First-principles data

Q: What does transition-state theory on r2SCAN+rVV10 give for the ligand transfer F* + SiF2Cl2 → Cl* + SiF3Cl, which hands Cl to a top Hf atom (originally bonded to 5 F and 3 O) on fluorinated monoclinic HfO2(-111), with 18.3 F per nm² (1.31 nm² cell) (remark: this method missed its lab check on barriers; the barrier may be largely the molecule's release from another site; the products lie above the transition state; the starting site has a lower form; the surface is metastable, as it has a lower form)?
A: The log10 of the rate per empty site in s⁻¹ for gas-phase reactant at 1 Torr crossing the barrier at 150 °C is -7.2, the log10 of the rate per empty site in s⁻¹ for gas-phase reactant at 1 Torr crossing the barrier at 250 °C is -5.8, the log10 of the rate per empty site in s⁻¹ for gas-phase reactant at 1 Torr crossing the barrier at 350 °C is -4.9, the log10 of the rate coefficient in s⁻¹ for crossing the activation barrier from the adsorbed state, 150 °C is -1.2, the log10 of the rate coefficient in s⁻¹ for crossing the activation barrier from the adsorbed state, 250 °C is 1.2 and the log10 of the rate coefficient in s⁻¹ for crossing the activation barrier from the adsorbed state, 350 °C is 2.9.

Q: What does transition-state theory on r2SCAN+rVV10 give for the etch step (*O)3Si(NH2) + HCl(g) → (*O)2SiCl(NH2) + *OH (HCl breaking the Si-O back bond) on low-cristobalite SiO2(101) with 4.9 NH2 per square nanometre (1.63 nm² supercell) (remark: this method missed its lab check on barriers; a higher saddle may lie on the way; the surface is metastable, as it has a lower form)?
A: The log10 reaction rate (s⁻¹ per free site, from gas, 1 Torr, 250 °C) is -9.5 and the log10 reaction rate (s⁻¹ per free site, from gas, 1 Torr, 600 °C) is -4.9.

Q: What does transition-state theory on HSE06-D3(BJ)//r2SCAN+rVV10 with a ωB97M-V cluster correction give for the etch step (*Ge)2GeF2 + HCl(g) → (*Ge)GeClF2 + *GeH (HCl breaking the Ge-Ge back bond; once the site has reacted with 1 HF) on hydrogen-terminated germanium (111) with one Ge-H bond per top-layer atom (1.25 nm² supercell) (remark: r2SCAN+rVV10 missed its lab check on barriers)?
A: The log10 reaction rate (s⁻¹ per free site, from gas, 1 Torr, 25 °C) is -26.0, the log10 reaction rate (s⁻¹ per free site, from gas, 1 Torr, 250 °C) is -13.6, the log10 reaction rate (s⁻¹ per free site, from gas, 1 Torr, 600 °C) is -6.9, the log₁₀[k(25 °C)/s⁻¹] for reaction from the adsorbed complex is -20.8, the log₁₀[k(250 °C)/s⁻¹] for reaction from the adsorbed complex is -6.7 and the log₁₀[k(600 °C)/s⁻¹] for reaction from the adsorbed complex is 0.9.

Task: estimate the transition-state theory on HSE06-D3(BJ)//r2SCAN+rVV10 result for the etch step (*Si)3SiH + NF2(g) → (*Si)3Si• + NHF2(g) (NF2• taking H) on Si(111), with one H on each top Si atom (1.15 nm² cell) (remark: this method missed its lab check on barriers; semilocal DFT tends to lower or remove radicals' barriers).
Answer: log10 reaction rate (s⁻¹ per free site, from gas, 1 Torr, 25 °C) -4.8, log10 reaction rate (s⁻¹ per free site, from gas, 1 Torr, 250 °C) -1.6, log10 reaction rate (s⁻¹ per free site, from gas, 1 Torr, 600 °C) 0.2 and log₁₀[k(25 °C)/s⁻¹] for reaction from the adsorbed complex 4.1

Q: What does transition-state theory on HSE06-D3(BJ)//r2SCAN+rVV10 give for the etch step H(g) → H (on the site's own Si), with the surface's N-Si parted (the first reaction of H• near the Si-N back bond (to *NH) of (*N)2(*NH)SiF) on F/NH-terminated β-Si3N4(0001) (6.0 F/nm², 6.0 NH/nm²) (1.50 nm² supercell) (remark: this method missed its lab check on barriers; a lower path may exist; another bond may react more easily; semilocal DFT tends to lower or remove radicals' barriers; the saddle may be that of another motion)?
A: The log10 reaction rate (s⁻¹ per free site, from gas, 1 Torr, 25 °C) is -25.7, the log10 reaction rate (s⁻¹ per free site, from gas, 1 Torr, 250 °C) is -12.7 and the log10 reaction rate (s⁻¹ per free site, from gas, 1 Torr, 600 °C) is -5.9.

Q: What does transition-state theory on rev-vdW-DF2//r2SCAN+rVV10 give for the reaction NH3(g) → NH2* + H* (dissociative adsorption; NH2 goes to the In atom and H to the P atom) at two bonded surface atoms (bare In and bare P) on clean InP(110) (1.47 nm² cell) (remark: r2SCAN+rVV10 missed its lab check on barriers)?
A: The log10 reaction rate (s⁻¹ per free site, from the gas, 1 Torr, 400 °C) is -2.9, the log10 reaction rate (s⁻¹ per free site, from the gas, 1 Torr, 550 °C) is -1.9, the log10 reaction rate (s⁻¹ per free site, from the gas, 1 Torr, 700 °C) is -1.2, the log10(kf/s⁻¹) at 400 °C starting from the adsorbed pre-reaction complex is -0.5, the log10(kf/s⁻¹) at 550 °C starting from the adsorbed pre-reaction complex is 1.9 and the log10(kf/s⁻¹) at 700 °C starting from the adsorbed pre-reaction complex is 3.5.